Compound; Case; Method; Remark; Result
the gas-phase dissociative ionization e⁻ + Y(SMe)3 → Y(SMe)2 + SMe⁺ + 2 e⁻; -; PBE0-D3(BJ)//ωB97X-D3(BJ); not checked against measurements; thermochemical reaction threshold ΔE(0 K) 12.92 eV
amorphous 1:2:1 indium-gallium-zinc oxide; random O atom, defects: none; LAK with a full core hole on r2SCAN geometries; "such values missed their lab check; a learned potential made the glass"; "site-averaged O K-edge XANES centroid for O coordinated by 1 In + 2 Ga + 1 Zn (3 sites, range 528–548 eV, broadening 1 eV, aligned to the experimental ZnO peak) 538.83 eV; site-averaged O K-edge XANES centroid for O coordinated by 1 In + 1 Ga + 1 Zn (3 sites, range 528–548 eV, broadening 1 eV, aligned to the experimental ZnO peak) 538.65 eV"
adsorbed O2 on β-Si3N4(0001) terminated with 6.0 F plus 6.0 NH per nm²; molecular adsorbate, areal density 0.67 nm⁻²; r2SCAN+rVV10; -; "Q_Bader(adsorbate), net 0.00 e; VL shift upon adsorption -0.04 eV; absolute Hirshfeld spin moment of the adsorbate 1.98 μ_B"
amorphous 1:1:4 indium-gallium-zinc oxide; "Ga atom (bonded to 4 O; 3.81 Å from the defect) (the lower in shift of 2 such) at interstitial H (charge -1; as H on metal; nearest metals Zn at 1.6 Å, Zn at 1.7 Å, Zn at 2.9 Å, Ga at 3.2 Å and In at 3.5 Å)"; r2SCAN; "not checked against measurements; a learned potential made the glass; usually not the lowest form at this charge; includes a lasting rearrangement of the glass; without the cell's charged background, about 0.2 eV higher per unit of positive charge; with the core hole its sign may differ"; "Ga 1s binding energy shift without final-state effects, relative to the Ga average in the defect-free film -0.41 eV; initial-state chemical shift of the Ga 1s XPS binding energy from the same atom's defect-free value 0.12 eV"